Calculated properties

[HISS] Cs2SrMnBr6 (cesium strontium manganese bromide) (P-3m1, trigonal), (10-10) slab, 20.0 Å film: E_vac − E_VBM = 6.65 eV
[HISS] double perovskite La2ZnPtO6, (010) slab, 11.4 Å film: E_vac − E_VBM = 6.81 eV
[OFR2] As (P-3m1, trigonal), 2D form, 1 layer: E_vac − E_VBM = 5.49 eV
[HISS] F8 Mg1 O2 V2 (C2/m, monoclinic), 2D form, 3 layers: E_vac − E_VBM = 11.97 eV